monoclinic Cs3SbF6 [P21] was studied in DFT-r2SCAN, where its density equals 4.66 g/cm³, its energy above competing phases equals 41 meV/atom and its cohesive energy equals 3.77 eV/atom.
Within DFT-r2SCAN, Ta2BeB2 [P4/mbm] is found to have a density of 12.04 g/cm³, an energy above competing phases of 243 meV/atom, a cohesive energy of 6.97 eV/atom and a states at Fermi level of 0.38 per eV per atom.
triclinic MgIn4P4Te [P1] was studied in r²SCAN+rVV10, where its density equals 4.54 g/cm³ and its cohesive energy equals 3.35 eV/atom.
Within r²SCAN+rVV10, cubic ZnBe3Se4 [P-43m] is found to have a density of 4.61 g/cm³, an energy above competing phases of 24 meV/atom and a cohesive energy of 3.91 eV/atom.